{"formula": "rubidium mercury bismuth bromide RbHgBiBr6", "sg": "P312", "xc": "DFT-PBEsol", "incompressibility [GPa]": 11}
{"formula": "TiCoCuIn", "sg": "F-43m", "xc": "DFT-HSE06", "incompressibility [GPa]": 156}
{"formula": "Sc2SbTe", "sg": "R-3m", "xc": "PET-OMat-S (machine-learned potential)", "incompressibility [GPa]": 62}
{"formula": "ScPdZnSn", "sg": "F-43m", "xc": "DFT-HSE06", "incompressibility [GPa]": 101}
{"formula": "lithium copper titanium selenide LiCu3TiSe4", "sg": "P-43m", "xc": "DFT-PBEsol", "incompressibility [GPa]": 52}
{"formula": "FeCo3Ni2", "sg": "P2/m", "xc": "EAM (force field)", "incompressibility [GPa]": 169}
{"formula": "InRu2Al3", "sg": "P4/mmm", "xc": "DFT-HSE06", "incompressibility [GPa]": 135}
{"formula": "iridium germanide IrGe", "sg": "P63/mmc", "xc": "DFT (LDA)", "incompressibility [GPa]": 221}
{"formula": "Cu2HgIn2Se4S", "sg": "Cm", "xc": "PET-OMAD-S (machine-learned potential)", "incompressibility [GPa]": 59}
{"formula": "intermetallic VCrPt4", "sg": "Pmmm", "xc": "SevenNet-l3i5 (machine-learned potential)", "incompressibility [GPa]": 235}
{"formula": "intermetallic Hf3Co6AlIn2", "sg": "Immm", "xc": "DFT-PBEsol", "incompressibility [GPa]": 178}
{"formula": "CoPd2Al3", "sg": "P-3m1", "xc": "DFT-r2SCAN", "incompressibility [GPa]": 178}
{"formula": "MgLaCuAu", "sg": "R3m", "xc": "DFT-PBEsol", "incompressibility [GPa]": 69}
{"formula": "AsSeCl", "sg": "P63mc", "xc": "DFT (LDA)", "incompressibility [GPa]": 35}
{"formula": "strontium magnesium oxide Sr5MgO6", "sg": "C2/m", "xc": "DFT-PBEsol", "incompressibility [GPa]": 97}
{"formula": "hafnium copper phosphide HfCuP", "sg": "P-6m2", "xc": "DFT-PBEsol", "incompressibility [GPa]": 177}
{"formula": "zinc aluminum telluride Zn3Al2Te6", "sg": "R3", "xc": "DFT-PBEsol", "incompressibility [GPa]": 36}
{"formula": "K2CaH3F", "sg": "Immm", "xc": "DFT-PBEsol", "incompressibility [GPa]": 25}
{"formula": "ZnAgIn2Al6", "sg": "Amm2", "xc": "BEEF-vdW", "incompressibility [GPa]": 56}
{"formula": "cesium rubidium iodide CsRb3I8", "sg": "Cm", "xc": "PET-OMAD-S (machine-learned potential)", "incompressibility [GPa]": 8}
{"formula": "In6P2As3Sb", "sg": "Pmm2", "xc": "PET-OMAD-S+D3(BJ) (machine-learned potential)", "incompressibility [GPa]": 59}
{"formula": "NaLuPo2", "sg": "R-3m", "xc": "PET-MAD-S 1.6 (machine-learned potential)", "incompressibility [GPa]": 31}
{"formula": "cesium rhodium sulfide CsRhS2", "sg": "R-3m", "xc": "DFT-PBEsol", "incompressibility [GPa]": 72}
{"formula": "lanthanum aluminum selenide LaAlSe2", "sg": "P21", "xc": "PBE0", "incompressibility [GPa]": 56}